{"compound": "GaN", "space_group": "P63mc", "system": "hexagonal wurtzite", "method": "r2SCAN meta-GGA", "remark": "on a k-mesh that may miss the band edges", "computed bandgap [eV]": 2.31, "lab value": "GaN (wurtzite, P63mc): band gap = 3.39 eV (298 K)"}